Relaxed structures from a DFT study of these cases:
- an N dangling bond (backed by two Si) with added F near the interface of Si3N4 on the polar faces of Al0.25Ga0.75N
- an N dangling bond (backed by two Si) near the interface of Si3N4 on the polar faces of Al0.25Ga0.75N

They can include metastable forms and reference structures, such as a clean host or a free molecule. Learned potentials proposed many of the starting structures, and made any amorphous part.

A periodic cell (Al20Ga55H20N146Si50, charge +1), relaxed in HSE06:
291
Lattice="11.4786 0 0 -0.4415 11.4701 0 -0.3003 -0.2072 23.7841" pbc="T T T"
H 7.305 10.363 0.02
N 10.187 1.213 0.503
N 0.034 6.63 0.527
N 9.171 4.402 0.677
N 3.83 2.714 0.83
N 0.75 3.519 0.833
N 6.086 5.024 0.76
N 2.118 8.9 0.845
N 10.558 9.685 0.826
N 4.302 11.074 0.77
N 6.994 1.984 0.866
N 8.305 7.366 0.922
N 5.24 8.041 0.911
N 1.632 0.417 0.952
N 3.096 5.805 0.953
N 7.467 10.422 1.011
Ga 8.772 2.497 1.251
Ga 10.138 7.86 1.336
Al 9.248 10.975 1.324
Ga 6.53 0.254 1.434
Ga 3.356 0.894 1.443
Al 0.402 1.679 1.367
Ga 5.667 3.207 1.411
Ga 10.952 4.87 1.394
Ga 7.833 5.569 1.445
Ga 1.784 7.051 1.375
Al 0.835 10.19 1.429
Ga 2.572 4.095 1.458
Al 4.759 6.27 1.455
Ga 6.986 8.628 1.541
Ga 3.895 9.324 1.5
N 9.225 10.935 3.24
N 0.358 1.756 3.278
N 8.789 2.515 3.256
N 10.962 4.845 3.305
N 10.101 7.841 3.292
N 0.86 10.077 3.332
N 6.524 0.205 3.375
N 3.491 0.955 3.384
N 5.658 3.321 3.361
N 2.573 4.055 3.402
N 7.823 5.545 3.366
N 4.823 6.327 3.372
N 1.731 7.111 3.368
N 6.946 8.613 3.448
N 3.895 9.321 3.421
Ga 1.684 0.445 3.926
Ga 10.097 1.239 3.946
Ga 6.997 2.013 3.935
Al 3.039 5.829 3.925
Ga 10.545 9.646 3.935
Ga 3.897 2.754 3.994
Ga 0.801 3.521 3.969
Ga 9.201 4.288 3.954
Al 6.087 5.058 3.979
Ga -0.036 6.606 3.994
Ga 8.329 7.341 3.978
Al 5.214 8.078 4.016
Al 2.136 8.852 4
Ga 7.454 10.431 3.974
Ga 4.339 11.141 4.04
N 2.998 5.841 5.85
N 1.693 0.459 5.895
N 10.096 1.226 5.896
N 6.986 1.957 5.903
N 3.893 2.749 5.933
N 0.774 3.543 5.921
N 9.251 4.298 5.902
N 6.106 5.041 5.862
N -0.033 6.557 5.942
N 8.334 7.358 5.912
N 5.191 8.127 5.894
N 2.163 8.85 5.9
N 10.535 9.649 5.884
N 7.421 10.453 5.922
N 4.367 11.128 5.987
Al 6.547 0.211 6.534
Ga 8.761 2.497 6.514
Ga 5.667 3.257 6.536
Ga 2.567 4.051 6.524
Al 10.982 4.8 6.525
Ga 7.873 5.557 6.499
Ga 4.772 6.319 6.517
Al 1.72 7.092 6.492
Ga 10.111 7.871 6.534
Ga 6.975 8.641 6.506
Al 3.893 9.361 6.525
Ga 0.831 10.144 6.55
Ga 9.21 10.915 6.544
Ga 3.452 0.963 6.567
Ga 0.384 1.736 6.559
N 6.537 0.213 8.437
N 10.991 4.788 8.421
N 7.827 5.551 8.434
N 1.726 7.092 8.383
N 6.946 8.623 8.45
N 3.922 9.326 8.415
N 3.423 0.999 8.528
N 0.417 1.698 8.53
N 8.757 2.5 8.456
N 5.631 3.281 8.494
N 2.611 4.006 8.485
N 4.826 6.313 8.477
N 10.105 7.908 8.475
N 0.846 10.189 8.523
N 9.211 10.912 8.495
Ga 9.198 4.308 9.028
Al 6.107 5.031 9.05
Ga -0.04 6.601 9.025
Ga 8.313 7.357 9.016
Al 5.223 8.087 9.028
Ga 10.088 1.233 9.108
Ga 6.981 1.996 9.089
Al 3.897 2.756 9.101
Ga 0.842 3.513 9.129
Ga 3.021 5.813 9.088
Ga 2.154 8.854 9.107
Ga 7.427 10.405 9.082
Ga 4.311 11.131 9.063
Al 1.717 0.452 9.167
Ga 10.559 9.69 9.187
N 6.128 4.999 10.946
N 8.342 7.378 10.926
N 5.212 8.082 10.918
N 3.902 2.763 11.006
N 9.195 4.311 10.953
N 2.966 5.839 11.041
N -0.019 6.639 10.95
N 7.432 10.407 11.047
N 4.265 11.044 11.005
N 1.688 0.451 11.095
N 10.069 1.293 11.053
N 7.038 1.977 11.062
N 0.821 3.496 11.13
N 2.177 8.803 11.077
N 10.557 9.751 11.209
Ga 10.966 4.863 11.522
Ga 6.467 0.162 11.587
Al 0.353 1.708 11.646
Al 8.786 2.576 11.575
Ga 5.672 3.227 11.619
Ga 7.862 5.617 11.578
Ga 4.785 6.27 11.552
Ga 10.097 7.898 11.599
Ga 6.984 8.594 11.562
Al 3.926 9.262 11.595
Ga 3.478 0.961 11.702
Al 1.667 7.069 11.671
Ga 9.132 11.024 11.746
Ga 2.605 4.054 11.769
Ga 0.94 10.114 11.856
H 0.235 1.519 13.227
H 3.734 1.127 13.289
N 6.1 0.015 13.422
N 8.938 2.944 13.383
N 10.792 5.197 13.452
N 8.072 5.766 13.497
N 5.007 6.101 13.457
N 9.986 7.809 13.495
N 6.975 8.275 13.454
N 1.391 7.145 13.55
N 4.053 8.683 13.556
N 5.577 3.138 13.735
N 2.959 4.278 13.667
N 9.022 0.004 13.807
N 1.57 9.823 13.814
H 6.55 3.388 13.941
H -0.023 4.532 13.871
Si 9.149 4.563 13.927
H 4.259 9.618 13.941
Si 8.39 7.407 14.006
Si 5.485 7.616 14.04
Si -0.221 6.835 14.111
Si 4.57 4.648 14.22
H 0.455 2.657 14.301
Si 2.38 8.342 14.309
Si 5.616 1.35 14.438
H 9.32 10.98 14.355
Si 6.96 11.191 14.485
Si 8.842 1.723 14.564
N 0.556 3.395 15.01
Si 2.166 3.919 15.134
Si 0.895 10.599 15.107
N 7.263 1.386 15.15
N 1.529 0.802 15.372
N 10.673 10.652 15.53
N 9.203 4.319 15.596
N 3.359 2.755 15.707
N 8.46 7.853 15.716
N 4.662 0.486 15.764
N 10.103 1.841 15.764
N 5.685 7.656 15.754
N 6.586 10.181 15.787
N -0.388 6.791 15.867
Si 10.616 3.462 16.022
N 4.709 4.838 15.951
N 2.807 8.045 16.008
Si -0.096 0.81 16.128
Si 3.022 1.183 16.132
H 9.045 5.115 16.197
N 1.949 5.263 16.261
Si 7.032 8.591 16.287
Si 9.805 7.584 16.746
Si 4.373 7.935 16.747
N 1.28 10.021 16.746
Si 4.534 3.35 16.837
Si 5.27 10.875 16.767
H 6.415 2.056 16.925
Si 0.484 5.757 17.008
Si 3.446 5.403 17.058
Si -0.369 10.203 17.148
Si 2.502 9.163 17.445
N 4.232 9.587 17.367
N 11.069 4.221 17.464
N 5.676 2.346 17.573
H 6.815 6.044 17.669
N 2.59 1.364 17.778
N 10.299 8.916 17.791
N -0.139 0.319 17.855
N 6.833 0.122 18.031
N 9.405 6.441 17.951
N 4.056 6.712 17.956
N 7.074 8.773 18.005
N 3.501 4.012 18.059
H 2.004 0.64 18.165
N 0.6 6.755 18.442
H 8.753 2.149 18.495
Si 7.929 5.985 18.629
Si 7.362 10.367 18.73
Si 2.682 2.732 18.79
Si 10.065 3.895 18.899
Si 5.894 1.276 19.009
N 9.652 2.217 18.962
N 8.358 4.432 19.195
Si 10.57 6.52 19.236
N 2.11 8.848 19.185
Si 10.37 0.699 19.27
N 8.975 10.684 19.33
Si 10.1 9.31 19.48
Si 6.502 8.132 19.563
Si 4.272 6.281 19.674
N 4.986 -0.077 19.82
N 1.323 3.037 19.826
Si 1.602 7.267 19.784
N 10.938 4.981 19.928
N 3.84 2.283 19.956
N 5.424 4.908 20.024
N 2.564 5.867 20.126
N 7.489 6.851 20.084
N 4.897 7.929 20.122
N 6.401 2.491 20.202
N 9.872 7.788 20.18
N 6.648 9.754 20.175
Si 7.112 4.058 20.293
N 2.147 0.318 20.351
N -0.034 9.893 20.439
Si 1.712 10.064 20.42
Si 1.131 4.66 20.47
Si 4.896 3.37 20.608
Si 4.782 9.734 20.648
Si 3.777 0.731 20.653
Si 1.135 1.602 20.898
N 11 0.954 20.974
H -0.395 10.709 20.954
Si 8.673 7.32 21.313
N 0.676 7.355 21.387
H 0.142 8.221 21.35
N 3.139 9.885 21.522
Si 7.262 10.092 21.781
N 8.57 0.075 22.026
N 7.344 4.318 22.029
N 0.767 4.819 22.181
N 9.539 6.005 22.203
N 8.109 8.661 22.193
N 4.074 0.941 22.33
N 4.506 3.638 22.261
N 5.527 10.143 22.253
Si 9.796 1.211 22.39
N 1.671 2.292 22.39
N 10.103 3.01 22.384
H 5.464 6.136 22.387
Si -0.174 6.227 22.495
Si 8.956 4.377 22.689
Si 5.759 4.746 22.791
Si 4.039 10.828 22.81
Si 3.417 2.411 22.896
Si 0.361 3.335 22.895
H 1.886 8.683 23.61
H 10.233 9.477 23.589
H 7.949 7.32 23.697
H 4.966 7.878 23.676

A periodic cell (Al20FGa55H20N146Si50, charge -2), relaxed in r2SCAN:
292
Lattice="11.4786 0 0 -0.4415 11.4701 0 -0.3003 -0.2072 23.7841" pbc="T T T"
H 7.244 10.459 0.051
N 0.025 6.641 0.534
N 10.195 1.264 0.593
N 9.162 4.414 0.692
N 3.814 2.734 0.837
N 0.745 3.538 0.838
N 6.071 5.051 0.796
N 2.106 8.921 0.843
N 10.542 9.704 0.809
N 4.293 11.097 0.791
N 6.973 2.014 0.866
N 8.286 7.387 0.92
N 5.223 8.061 0.918
N 1.619 0.442 0.981
N 3.085 5.829 0.977
N 7.432 10.447 1.044
Ga 8.744 2.503 1.246
Ga 10.116 7.877 1.305
Al 9.219 11.011 1.26
Ga 6.514 0.305 1.438
Ga 3.354 0.914 1.424
Al 0.39 1.709 1.387
Ga 5.663 3.217 1.406
Ga 2.56 4.11 1.442
Ga 10.938 4.88 1.387
Ga 7.828 5.591 1.433
Ga 1.766 7.069 1.363
Al 0.815 10.209 1.409
Al 4.753 6.292 1.454
Ga 6.973 8.654 1.527
Ga 3.887 9.353 1.492
N 9.216 10.948 3.227
N 0.354 1.775 3.303
N 8.779 2.532 3.282
N 10.955 4.859 3.311
N 10.093 7.856 3.284
N 0.847 10.087 3.326
N 6.511 0.22 3.397
N 3.482 0.969 3.388
N 5.64 3.342 3.377
N 2.563 4.071 3.405
N 7.815 5.56 3.371
N 4.814 6.347 3.381
N 1.72 7.128 3.373
N 3.882 9.333 3.426
N 6.935 8.626 3.451
Ga 1.677 0.458 3.909
Ga 10.084 1.249 3.933
Ga 6.985 2.032 3.92
Ga 9.191 4.299 3.948
Al 3.03 5.843 3.908
Ga 10.527 9.664 3.914
Ga 3.887 2.768 3.986
Ga 0.795 3.538 3.968
Al 6.078 5.073 3.971
Ga -0.048 6.623 3.981
Ga 8.321 7.357 3.959
Al 5.207 8.095 4.009
Al 2.123 8.868 3.991
Ga 7.449 10.448 3.955
Ga 4.331 11.157 4.034
N 2.99 5.851 5.846
N 1.687 0.465 5.894
N 10.09 1.232 5.898
N 6.978 1.967 5.907
N 3.884 2.758 5.935
N 0.768 3.554 5.928
N 9.247 4.311 5.907
N 6.099 5.053 5.862
N -0.039 6.565 5.941
N 8.329 7.368 5.907
N 5.183 8.138 5.894
N 2.155 8.858 5.898
N 10.528 9.657 5.877
N 7.415 10.462 5.921
N 4.358 11.135 5.992
Al 6.541 0.22 6.523
Ga 8.754 2.505 6.504
Ga 5.661 3.266 6.528
Ga 2.562 4.06 6.521
Al 10.975 4.809 6.521
Ga 7.867 5.566 6.491
Ga 4.765 6.327 6.511
Al 1.714 7.1 6.485
Ga 10.106 7.881 6.523
Ga 6.971 8.651 6.496
Al 3.885 9.372 6.52
Ga 0.822 10.151 6.542
Ga 9.203 10.921 6.536
Ga 3.444 0.97 6.561
Ga 0.377 1.744 6.551
N 6.533 0.215 8.431
N 10.989 4.79 8.418
N 7.822 5.553 8.43
N 1.724 7.095 8.379
N 6.941 8.624 8.444
N 3.918 9.327 8.41
N 3.417 1.002 8.527
N 0.414 1.701 8.526
N 8.755 2.502 8.451
N 5.625 3.286 8.49
N 2.608 4.007 8.485
N 4.823 6.315 8.474
N 10.103 7.911 8.468
N 0.841 10.189 8.518
N 9.209 10.913 8.492
Ga 9.196 4.311 9.025
Ga -0.043 6.602 9.022
Ga 8.312 7.358 9.009
Al 5.218 8.088 9.027
Ga 10.084 1.234 9.106
Ga 6.977 1.999 9.085
Al 3.895 2.757 9.105
Ga 0.841 3.515 9.134
Al 6.103 5.032 9.05
Ga 3.019 5.813 9.093
Ga 2.15 8.857 9.11
Ga 7.424 10.407 9.081
Ga 4.305 11.133 9.061
Al 1.713 0.451 9.164
Ga 10.556 9.692 9.19
N 9.196 4.306 10.946
N 6.129 4.995 10.943
N -0.017 6.634 10.942
N 8.345 7.372 10.915
N 5.207 8.079 10.911
N 10.068 1.287 11.049
N 3.903 2.76 11.003
N 2.965 5.833 11.04
N 7.429 10.403 11.041
N 4.26 11.042 10.998
N 1.68 0.443 11.082
N 7.039 1.978 11.053
N 0.823 3.487 11.133
N 2.18 8.799 11.075
N 10.557 9.746 11.207
Ga 10.969 4.857 11.526
Ga 6.462 0.165 11.582
Al 8.787 2.571 11.574
Ga 5.669 3.221 11.638
Ga 7.862 5.612 11.585
Ga 4.784 6.264 11.567
Ga 10.098 7.891 11.601
Ga 6.982 8.585 11.559
Al 3.929 9.261 11.61
Ga 3.467 0.959 11.711
Al 0.352 1.697 11.652
Al 1.669 7.064 11.671
Ga 2.609 4.05 11.803
Ga 9.129 11.017 11.764
Ga 0.945 10.109 11.874
H 0.239 1.494 13.227
H 3.651 1.1 13.277
N 6.098 0.02 13.406
N 8.948 2.928 13.377
N 10.803 5.18 13.448
N 6.982 8.247 13.431
N 8.085 5.749 13.495
N 5.012 6.093 13.459
N 1.393 7.138 13.533
N 9.994 7.796 13.488
N 4.063 8.679 13.55
N 5.591 3.127 13.727
N 2.969 4.26 13.674
N 9.037 -0.029 13.787
N 1.577 9.818 13.804
H 6.566 3.377 13.934
H -0.003 4.518 13.874
Si 9.158 4.544 13.935
Si 8.397 7.398 14.009
H 4.262 9.609 13.956
Si -0.209 6.823 14.114
Si 5.495 7.603 14.052
Si 4.574 4.64 14.236
H 0.477 2.646 14.31
Si 2.382 8.325 14.313
H 9.337 10.95 14.348
Si 5.633 1.336 14.469
Si 6.963 11.158 14.467
Si 8.861 1.7 14.56
N 0.577 3.388 15.013
N 7.289 1.358 15.133
Si 0.917 10.6 15.107
Si 2.205 3.883 15.152
N 1.556 0.802 15.375
N 10.689 10.647 15.517
N 9.214 4.301 15.599
N 4.66 0.45 15.741
N 10.129 1.827 15.735
N 3.416 2.736 15.732
N 8.467 7.844 15.707
N 6.552 10.113 15.707
N 5.691 7.624 15.758
N -0.37 6.774 15.857
Si 10.631 3.447 16.035
N 4.746 4.817 15.961
N 2.794 8.01 15.985
Si -0.074 0.803 16.134
Si 3.052 1.176 16.153
H 9.048 5.092 16.208
N 1.981 5.231 16.278
Si 7.037 8.574 16.315
Si 9.815 7.572 16.742
Si 4.359 7.904 16.736
N 1.294 10.005 16.735
Si 5.247 10.816 16.738
H 6.496 2.03 16.929
Si 4.623 3.312 16.885
Si 0.518 5.746 17.011
Si 3.482 5.36 17.081
Si -0.357 10.193 17.146
N 4.216 9.544 17.353
N -0.39 4.219 17.46
Si 2.5 9.135 17.452
N 5.814 2.364 17.611
H 6.832 5.989 17.637
N -0.105 0.32 17.843
N 2.641 1.345 17.805
N 10.329 8.892 17.775
N 6.765 0.007 17.913
N 9.401 6.417 17.925
N 4.05 6.701 17.953
N 7.101 8.771 18.014
N 3.55 3.976 18.077
H 2.11 0.597 18.226
N 0.598 6.757 18.433
Si 7.926 5.963 18.622
Si 2.673 2.731 18.813
Si 7.375 10.419 18.766
N 9.716 2.223 18.911
Si 10.076 3.89 18.9
Si 6.176 1.221 19.112
H 8.723 2.18 19.093
N 8.352 4.423 19.237
Si 10.555 6.522 19.22
N 2.108 8.842 19.189
Si 10.397 0.684 19.272
N 9.039 10.651 19.299
Si 10.123 9.289 19.487
Si 6.52 8.14 19.57
Si 4.257 6.35 19.696
N 1.249 3.039 19.778
Si 1.584 7.274 19.798
N 5.048 -0.019 19.87
F 7.67 0.82 19.862
N 10.929 4.999 19.923
N 3.681 2.376 20.117
N 5.366 5.017 20.075
N 2.548 5.878 20.127
N 7.483 6.828 20.06
N 4.897 7.975 20.115
N 6.255 2.638 20.24
N 9.871 7.769 20.172
N 6.698 9.742 20.211
Si 7.048 4.13 20.326
N 2.179 0.32 20.36
N -0.007 9.877 20.447
Si 1.743 10.072 20.442
Si 1.109 4.65 20.462
Si 4.807 3.47 20.618
Si 3.812 0.785 20.663
Si 4.833 9.774 20.686
Si 1.138 1.6 20.887
H -0.381 10.704 20.944
N 11.02 0.938 20.968
Si 8.661 7.298 21.32
N 0.686 7.367 21.42
H 0.152 8.237 21.386
N 3.153 9.88 21.542
Si 7.327 10.035 21.85
N 7.319 4.381 22.068
N 0.762 4.814 22.181
N 9.552 5.978 22.202
N 8.692 -0.088 22.251
N 4.46 3.715 22.303
N 8.078 8.545 22.253
N 5.546 10.127 22.302
N 4.074 0.955 22.361
Si 9.787 1.132 22.412
N 1.651 2.295 22.391
N 10.087 2.99 22.396
Si -0.179 6.225 22.485
H 5.445 6.189 22.452
Si 8.945 4.37 22.69
Si 5.736 4.789 22.819
Si 4.071 10.838 22.812
Si 3.409 2.434 22.885
Si 0.335 3.326 22.885
H 1.887 8.7 23.605
H 10.191 9.487 23.568
H 7.926 7.409 23.685
H 4.961 7.921 23.681

A periodic cell (Al20FGa55H20N146Si50, charge -1, net moment 1 μB), relaxed in r2SCAN:
292
Lattice="11.4786 0 0 -0.4415 11.4701 0 -0.3003 -0.2072 23.7841" pbc="T T T"
H 7.157 10.381 0.029
N 10.17 1.219 0.51
N 0.031 6.635 0.537
N 9.166 4.409 0.688
N 6.975 1.998 0.831
N 3.819 2.727 0.838
N 0.742 3.529 0.837
N 6.077 5.042 0.796
N 2.113 8.91 0.839
N 10.548 9.689 0.813
N 4.298 11.089 0.786
N 8.294 7.375 0.924
N 5.231 8.054 0.915
N 1.619 0.428 0.953
N 3.09 5.819 0.966
N 7.446 10.441 0.998
Ga 8.731 2.508 1.243
Ga 10.127 7.861 1.319
Al 9.23 10.975 1.298
Ga 6.517 0.298 1.44
Ga 3.35 0.907 1.423
Al 0.392 1.693 1.363
Ga 5.668 3.206 1.403
Ga 10.943 4.877 1.394
Ga 7.828 5.58 1.444
Ga 1.775 7.06 1.369
Al 0.825 10.197 1.407
Ga 2.568 4.104 1.452
Al 4.755 6.282 1.458
Ga 6.98 8.642 1.531
Ga 3.891 9.343 1.493
N 9.214 10.939 3.224
N 0.346 1.762 3.277
N 8.781 2.522 3.264
N 10.956 4.851 3.31
N 10.095 7.848 3.287
N 0.849 10.081 3.321
N 6.514 0.212 3.387
N 3.479 0.96 3.38
N 5.647 3.33 3.368
N 2.564 4.062 3.405
N 7.818 5.552 3.373
N 4.815 6.338 3.38
N 1.724 7.12 3.372
N 6.938 8.621 3.446
N 3.885 9.326 3.422
Ga 1.675 0.45 3.912
Ga 10.084 1.244 3.938
Ga 6.987 2.024 3.928
Al 3.032 5.835 3.917
Ga 10.535 9.653 3.922
Ga 3.89 2.759 3.987
Ga 0.795 3.525 3.965
Ga 9.194 4.292 3.951
Al 6.079 5.064 3.974
Ga -0.043 6.614 3.987
Ga 8.323 7.348 3.968
Al 5.207 8.086 4.011
Al 2.126 8.861 3.993
Ga 7.445 10.439 3.966
Ga 4.329 11.15 4.033
N 2.991 5.845 5.848
N 1.685 0.461 5.889
N 10.09 1.226 5.893
N 6.98 1.961 5.904
N 3.886 2.752 5.931
N 0.767 3.546 5.921
N 9.247 4.302 5.903
N 6.099 5.046 5.861
N -0.038 6.559 5.941
N 8.329 7.362 5.909
N 5.184 8.133 5.892
N 2.156 8.853 5.896
N 10.528 9.653 5.876
N 7.415 10.457 5.92
N 4.359 11.131 5.987
Al 6.54 0.215 6.528
Ga 8.755 2.5 6.51
Ga 5.661 3.261 6.532
Ga 2.562 4.053 6.523
Al 10.976 4.803 6.522
Ga 7.867 5.559 6.495
Ga 4.766 6.321 6.516
Al 1.714 7.096 6.49
Ga 10.106 7.875 6.528
Ga 6.97 8.644 6.502
Al 3.885 9.367 6.522
Ga 0.823 10.146 6.546
Ga 9.204 10.916 6.541
Ga 3.444 0.966 6.563
Ga 0.377 1.738 6.555
N 6.532 0.213 8.432
N 10.989 4.787 8.417
N 7.822 5.55 8.431
N 1.723 7.092 8.38
N 6.94 8.621 8.446
N 3.917 9.325 8.41
N 3.416 0.999 8.524
N 0.413 1.698 8.526
N 8.755 2.499 8.452
N 5.625 3.282 8.49
N 2.607 4.004 8.484
N 4.823 6.312 8.475
N 10.103 7.908 8.469
N 0.841 10.187 8.518
N 9.208 10.911 8.492
Ga 9.196 4.308 9.028
Ga -0.043 6.599 9.025
Ga 8.312 7.355 9.013
Al 5.217 8.086 9.029
Ga 10.084 1.232 9.11
Ga 6.976 1.997 9.089
Al 3.894 2.754 9.106
Ga 0.84 3.513 9.136
Al 6.103 5.029 9.052
Ga 3.018 5.81 9.095
Ga 2.15 8.854 9.112
Ga 7.423 10.404 9.083
Ga 4.303 11.131 9.063
Al 1.712 0.449 9.167
Ga 10.555 9.689 9.191
N 9.195 4.306 10.949
N 6.127 4.994 10.945
N -0.019 6.634 10.945
N 8.343 7.372 10.918
N 5.206 8.078 10.913
N 3.901 2.759 11.004
N 2.964 5.832 11.041
N 7.428 10.403 11.042
N 4.258 11.042 10.999
N 1.679 0.444 11.084
N 10.067 1.288 11.052
N 7.039 1.978 11.055
N 0.821 3.487 11.135
N 2.178 8.8 11.077
N 10.555 9.746 11.207
Ga 10.968 4.858 11.529
Ga 6.46 0.165 11.581
Al 8.785 2.572 11.577
Ga 5.668 3.221 11.637
Ga 7.861 5.612 11.586
Ga 4.782 6.264 11.567
Ga 10.096 7.891 11.601
Ga 6.98 8.585 11.56
Al 3.928 9.261 11.61
Ga 3.466 0.959 11.713
Al 0.351 1.698 11.655
Al 1.668 7.064 11.672
Ga 2.607 4.05 11.803
Ga 9.128 11.017 11.762
Ga 0.942 10.11 11.873
H 0.235 1.498 13.232
H 3.657 1.104 13.28
N 6.095 0.02 13.405
N 8.947 2.931 13.381
N 6.98 8.252 13.435
N 10.801 5.186 13.453
N 8.082 5.753 13.497
N 5.009 6.096 13.46
N 1.392 7.141 13.537
N 9.992 7.803 13.491
N 4.059 8.682 13.553
N 5.587 3.13 13.728
N 2.966 4.261 13.676
N 9.034 -0.023 13.789
N 1.573 9.822 13.809
H 6.562 3.38 13.937
H -0.005 4.525 13.877
Si 9.155 4.549 13.936
Si 8.395 7.402 14.008
H 4.261 9.614 13.955
Si -0.212 6.831 14.115
Si 5.492 7.605 14.051
Si 4.571 4.642 14.235
H 0.469 2.653 14.311
Si 2.38 8.33 14.312
H 9.331 10.952 14.347
Si 5.627 1.339 14.46
Si 6.959 11.163 14.463
Si 8.855 1.704 14.562
N 0.573 3.39 15.02
N 7.281 1.361 15.134
Si 0.911 10.604 15.11
Si 2.2 3.887 15.151
N 1.549 0.806 15.383
N 10.683 10.652 15.525
N 9.211 4.309 15.602
N 4.654 0.454 15.741
N 10.119 1.832 15.747
N 3.41 2.74 15.739
N 8.465 7.849 15.709
N 6.548 10.119 15.707
N 5.689 7.627 15.76
N -0.372 6.788 15.863
Si 10.627 3.454 16.037
N 4.744 4.821 15.963
N 2.79 8.018 15.989
Si -0.081 0.809 16.132
Si 3.048 1.179 16.153
H 9.045 5.104 16.206
N 1.978 5.237 16.28
Si 7.034 8.579 16.306
Si 9.809 7.581 16.744
Si 4.357 7.909 16.734
N 1.288 10.01 16.743
Si 5.242 10.82 16.729
H 6.485 2.029 16.92
Si 4.619 3.318 16.883
Si 0.517 5.757 17.01
Si 3.48 5.365 17.078
Si -0.361 10.198 17.148
N 4.218 9.55 17.359
N 11.086 4.228 17.464
Si 2.5 9.141 17.45
N 5.81 2.366 17.61
H 6.826 6.007 17.651
N 2.639 1.346 17.809
N 10.309 8.912 17.789
N 6.763 0.013 17.909
N -0.119 0.321 17.852
N 9.4 6.429 17.933
N 4.049 6.706 17.954
N 7.105 8.781 18.012
N 3.55 3.983 18.082
H 2.112 0.596 18.23
N 0.598 6.771 18.435
Si 7.927 5.972 18.627
Si 2.671 2.736 18.808
Si 7.368 10.426 18.755
N 9.719 2.234 18.938
Si 10.079 3.903 18.902
Si 6.169 1.233 19.098
H 8.721 2.19 19.081
N 8.352 4.432 19.239
Si 10.559 6.53 19.22
N 2.111 8.851 19.195
Si 10.4 0.695 19.272
N 9.03 10.663 19.363
Si 10.131 9.294 19.5
Si 6.515 8.142 19.556
Si 4.255 6.351 19.691
N 1.246 3.042 19.782
Si 1.586 7.282 19.799
N 5.044 -0.016 19.866
F 7.664 0.824 19.858
N 10.931 5.008 19.929
N 3.677 2.385 20.118
N 5.369 5.025 20.077
N 2.547 5.881 20.126
N 7.486 6.844 20.068
N 4.895 7.982 20.112
N 6.252 2.641 20.238
N 9.881 7.775 20.181
N 6.684 9.751 20.198
Si 7.048 4.132 20.324
N 2.18 0.324 20.37
Si 1.746 10.076 20.445
Si 1.113 4.661 20.459
N -0.003 9.885 20.461
Si 4.806 3.479 20.615
Si 3.814 0.795 20.661
Si 4.812 9.778 20.666
Si 1.157 1.614 20.892
N 11.028 0.946 20.989
H -0.371 10.706 20.964
Si 8.67 7.305 21.316
N 0.694 7.379 21.427
H 0.162 8.249 21.396
N 3.162 9.883 21.546
Si 7.275 9.989 21.823
N 8.702 -0.02 22.11
N 7.325 4.383 22.066
N 0.774 4.83 22.181
N 9.553 5.995 22.209
N 8.109 8.581 22.241
N 4.467 3.719 22.302
N 5.552 10.137 22.3
N 4.083 0.959 22.358
Si 9.865 1.217 22.394
N 1.664 2.307 22.395
N 10.106 3.018 22.39
Si -0.17 6.237 22.491
H 5.458 6.192 22.456
Si 8.945 4.391 22.692
Si 5.741 4.79 22.822
Si 4.065 10.844 22.814
Si 3.423 2.439 22.888
Si 0.365 3.35 22.89
H 1.892 8.684 23.601
H 10.201 9.466 23.572
H 7.934 7.363 23.693
H 4.961 7.901 23.678
